Calculated properties

formula, space group, functional, remark, result
tetragonal TlInSe2, I4/mcm, HSE06 with spin–orbit coupling, -, thermopower of the undoped material at 600 K assuming DOS-proportional scattering -149 μV/K; thermopower of the undoped material at 900 K assuming DOS-proportional scattering -105 μV/K
AsNdOZn, P4/nmm, r2SCAN with spin–orbit coupling, "The undoped crystal's own electrons and holes change the coefficient by 10 μV/K or more up to 10¹⁸ per cm³ at 900 K, and the second set's often at heavier doping and lower temperature too. Those values hang on the gap, and on giving electrons and holes the same relaxation time. r2SCAN usually makes a gap too narrow. In the DFT code and without spin-orbit coupling, HSE06 gives these bands a gap of 1.61 eV", thermopower of the undoped material at 600 K assuming DOS-proportional scattering -794 μV/K; thermopower of the undoped material at 900 K assuming DOS-proportional scattering -546 μV/K
Cu2ZnSiTeSe3, Cm, HSE06 with spin–orbit coupling, -, thermopower of the undoped material at 900 K assuming DOS-proportional scattering -676 μV/K
BeP4Si2Zn, I-4, HSE06 with spin–orbit coupling, -, thermopower of the undoped material at 900 K assuming DOS-proportional scattering -492 μV/K
AgAsIn2S2, I-4m2, HSE06 with spin–orbit coupling, -, thermopower of the undoped material at 600 K assuming DOS-proportional scattering -640 μV/K; thermopower of the undoped material at 900 K assuming DOS-proportional scattering -416 μV/K
As2BaP, C2/m, r2SCAN with spin–orbit coupling, "The undoped crystal's own electrons and holes change the coefficient by 10 μV/K or more up to 10¹⁸ per cm³ at 600 K and up to 10¹⁹ at 900 K, and the second set's often at heavier doping and lower temperature too. Those values, of which some even have their sign reversed, hang on the gap, and on giving electrons and holes the same relaxation time. r2SCAN usually makes a gap too narrow. HSE06 gives these bands a gap of 0.91 eV", thermopower of the undoped material at 300 K assuming DOS-proportional scattering -454 μV/K; thermopower of the undoped material at 600 K assuming DOS-proportional scattering -332 μV/K; thermopower of the undoped material at 900 K assuming DOS-proportional scattering -289 μV/K
Ca6SeTe5, C2/m, r2SCAN with spin–orbit coupling, -, thermopower of the undoped material at 900 K assuming DOS-proportional scattering -65 μV/K
AsBa3N, P6_3/mmc, HSE06 with spin–orbit coupling, -, thermopower of the undoped material at 900 K assuming DOS-proportional scattering 318 μV/K
Ag3NbS4, P-43m, r2SCAN with spin–orbit coupling, -, thermopower of the undoped material at 900 K assuming DOS-proportional scattering 764 μV/K
Ge2W, Pnma, r2SCAN with spin–orbit coupling, "The undoped crystal's own electrons and holes change the coefficient by 10 μV/K or more up to 10²¹ per cm³ at 300 K, up to 10²¹ at 600 K and up to 10²¹ at 900 K, and the second set's often at heavier doping and lower temperature too. Those values hang on the overlap, and on giving electrons and holes the same relaxation time. HSE06 gives these bands no gap", thermopower of the undoped material at 300 K assuming DOS-proportional scattering -12 μV/K; thermopower of the undoped material at 600 K assuming DOS-proportional scattering -15 μV/K; thermopower of the undoped material at 900 K assuming DOS-proportional scattering -24 μV/K
InSbSe2, R-3m, r2SCAN with spin–orbit coupling, "The undoped crystal's own electrons and holes change the coefficient by 10 μV/K or more up to 10²⁰ per cm³ at 300 K, up to 10²⁰ at 600 K and up to 10²⁰ at 900 K, and the second set's often at heavier doping and lower temperature too. Those values hang on the overlap, and on giving electrons and holes the same relaxation time. r2SCAN can close a real gap. HSE06 gives these bands no gap", thermopower of the undoped material at 300 K assuming DOS-proportional scattering 22 μV/K; thermopower of the undoped material at 600 K assuming DOS-proportional scattering 18 μV/K; thermopower of the undoped material at 900 K assuming DOS-proportional scattering 17 μV/K
AgInSeS, I212121, r2SCAN with spin–orbit coupling, "The undoped crystal's own electrons and holes change the coefficient by 10 μV/K or more up to 10¹⁸ per cm³ at 600 K and up to 10¹⁹ at 900 K, and the second set's often at heavier doping and lower temperature too. Those values, of which some even have their sign reversed, hang on the gap, and on giving electrons and holes the same relaxation time. r2SCAN usually makes a gap too narrow. HSE06 gives these bands a gap of 1.23 eV", thermopower of the undoped material at 600 K assuming DOS-proportional scattering -530 μV/K; thermopower of the undoped material at 900 K assuming DOS-proportional scattering -337 μV/K
Ag3ClCrO4, P4/nmm, r2SCAN with spin–orbit coupling, "The undoped crystal's own electrons and holes change the coefficient by 10 μV/K or more up to 10¹⁸ per cm³ at 900 K, and the second set's often at heavier doping and lower temperature too. Those values hang on the gap, and on giving electrons and holes the same relaxation time. r2SCAN usually makes a gap too narrow. HSE06 gives these bands a gap of 2.25 eV", thermopower of the undoped material at 900 K assuming DOS-proportional scattering 216 μV/K
SrNiTeO6, P312, r2SCAN+U with spin–orbit coupling, "The holes are so heavy that they may hop rather than move in bands, which the calculation assumes", thermopower of the undoped material at 900 K assuming DOS-proportional scattering -678 μV/K
AsBaCu, P6_3/mmc, HSE06 with spin–orbit coupling, -, thermopower of the undoped material at 300 K assuming DOS-proportional scattering 192 μV/K; thermopower of the undoped material at 600 K assuming DOS-proportional scattering 111 μV/K; thermopower of the undoped material at 900 K assuming DOS-proportional scattering 91 μV/K
Au4P10Sn, R3m, HSE06 with spin–orbit coupling, -, thermopower of the undoped material at 300 K assuming DOS-proportional scattering -23 μV/K; thermopower of the undoped material at 600 K assuming DOS-proportional scattering -45 μV/K; thermopower of the undoped material at 900 K assuming DOS-proportional scattering -50 μV/K
Lu2MgGe2, P4/mbm, r2SCAN with spin–orbit coupling, "The undoped crystal's own electrons and holes change the coefficient by 10 μV/K or more up to 10²¹ per cm³ at 300 K, up to 10²¹ at 600 K and up to 10²¹ at 900 K, and the second set's often at heavier doping and lower temperature too. Those values hang on the overlap, and on giving electrons and holes the same relaxation time. r2SCAN can close a real gap. HSE06 gives these bands no gap", thermopower of the undoped material at 300 K assuming DOS-proportional scattering 8 μV/K; thermopower of the undoped material at 600 K assuming DOS-proportional scattering 10 μV/K; thermopower of the undoped material at 900 K assuming DOS-proportional scattering 10 μV/K
AgInTe2, Pna21, r2SCAN with spin–orbit coupling, "The undoped crystal's own electrons and holes change the coefficient by 10 μV/K or more up to 10¹⁸ per cm³ at 600 K and up to 10¹⁹ at 900 K, and the second set's often at heavier doping and lower temperature too. Those values, of which some even have their sign reversed, hang on the gap, and on giving electrons and holes the same relaxation time. r2SCAN usually makes a gap too narrow. HSE06 gives these bands a gap of 0.85 eV", thermopower of the undoped material at 300 K assuming DOS-proportional scattering -807 μV/K; thermopower of the undoped material at 600 K assuming DOS-proportional scattering -399 μV/K; thermopower of the undoped material at 900 K assuming DOS-proportional scattering -263 μV/K
ordered GaAs0.75P0.25, P-43m, r2SCAN with spin–orbit coupling, -, thermopower of the undoped material at 900 K assuming DOS-proportional scattering -648 μV/K
Al2MoO9Sr3, P-3m1, r2SCAN with spin–orbit coupling, -, thermopower of the undoped material at 900 K assuming DOS-proportional scattering 192 μV/K
CuGaSeTe, I2_12_12_1, r2SCAN with spin–orbit coupling, "The undoped crystal's own electrons and holes change the coefficient by 10 μV/K or more up to 10¹⁸ per cm³ at 600 K and up to 10¹⁹ at 900 K, and the second set's often at heavier doping and lower temperature too. Those values, of which some even have their sign reversed, hang on the gap, and on giving electrons and holes the same relaxation time. r2SCAN usually makes a gap too narrow. HSE06 gives these bands a gap of 1.09 eV", thermopower of the undoped material at 300 K assuming DOS-proportional scattering -779 μV/K; thermopower of the undoped material at 600 K assuming DOS-proportional scattering -382 μV/K; thermopower of the undoped material at 900 K assuming DOS-proportional scattering -249 μV/K
BiLaO4, C2/c, r2SCAN with spin–orbit coupling, "The undoped crystal's own electrons and holes change the coefficient by 10 μV/K or more up to 10¹⁸ per cm³ at 900 K, and the second set's often at heavier doping and lower temperature too. Those values hang on the gap, and on giving electrons and holes the same relaxation time. r2SCAN usually makes a gap too narrow. HSE06 gives these bands a gap of 2.49 eV", thermopower of the undoped material at 900 K assuming DOS-proportional scattering -780 μV/K
ordered CuGa0.5Al0.5Te2, I-4, r2SCAN with spin–orbit coupling, "The undoped crystal's own electrons and holes change the coefficient by 10 μV/K or more up to 10¹⁸ per cm³ at 900 K, and the second set's often at heavier doping and lower temperature too. Those values hang on the gap, and on giving electrons and holes the same relaxation time. r2SCAN usually makes a gap too narrow. HSE06 gives these bands a gap of 1.39 eV", thermopower of the undoped material at 600 K assuming DOS-proportional scattering -363 μV/K; thermopower of the undoped material at 900 K assuming DOS-proportional scattering -204 μV/K
vacancy-ordered double perovskite Br6Cs2Pt, Fm-3m, r2SCAN with spin–orbit coupling, "The undoped crystal's own electrons and holes change the coefficient by 10 μV/K or more up to 10¹⁸ per cm³ at 900 K, and the second set's often at heavier doping and lower temperature too. Those values hang on the gap, and on giving electrons and holes the same relaxation time. r2SCAN usually makes a gap too narrow. HSE06 gives these bands a gap of 2.20 eV", thermopower of the undoped material at 900 K assuming DOS-proportional scattering -797 μV/K
AgF5Pt, C2/c, HSE06 with spin–orbit coupling, -, thermopower of the undoped material at 900 K assuming DOS-proportional scattering -1121 μV/K
PbPt5Si, P4/mmm, HSE06 with spin–orbit coupling, -, thermopower of the undoped material at 300 K assuming DOS-proportional scattering 11 μV/K; thermopower of the undoped material at 600 K assuming DOS-proportional scattering 9 μV/K; thermopower of the undoped material at 900 K assuming DOS-proportional scattering 3 μV/K
anti-Ruddlesden-Popper OP2Sr4, -, r2SCAN with spin–orbit coupling, -, thermopower of the undoped material at 900 K assuming DOS-proportional scattering -855 μV/K
MoO3, Cmcm, HSE06 with spin–orbit coupling, -, thermopower of the undoped material at 600 K assuming DOS-proportional scattering -928 μV/K; thermopower of the undoped material at 900 K assuming DOS-proportional scattering -627 μV/K
ordered In0.875Al0.125Sb, F-43m, HSE06 with spin–orbit coupling, -, thermopower of the undoped material at 300 K assuming DOS-proportional scattering -600 μV/K; thermopower of the undoped material at 600 K assuming DOS-proportional scattering -282 μV/K; thermopower of the undoped material at 900 K assuming DOS-proportional scattering -184 μV/K
Sr4(CN2)N2, Pnma, r2SCAN with spin–orbit coupling, "The undoped crystal's own electrons and holes change the coefficient by 10 μV/K or more up to 10¹⁸ per cm³ at 900 K, and the second set's often at heavier doping and lower temperature too. Those values hang on the gap, and on giving electrons and holes the same relaxation time. r2SCAN usually makes a gap too narrow. HSE06 gives these bands a gap of 2.14 eV; The holes are so heavy that they may hop rather than move in bands, which the calculation assumes", thermopower of the undoped material at 900 K assuming DOS-proportional scattering -817 μV/K
BaMg2Sn2, P4/nmm, HSE06 with spin–orbit coupling, -, thermopower of the undoped material at 300 K assuming DOS-proportional scattering 5 μV/K; thermopower of the undoped material at 600 K assuming DOS-proportional scattering 4 μV/K; thermopower of the undoped material at 900 K assuming DOS-proportional scattering -2 μV/K
alpha-INZr, -, r2SCAN with spin–orbit coupling, -, thermopower of the undoped material at 900 K assuming DOS-proportional scattering -289 μV/K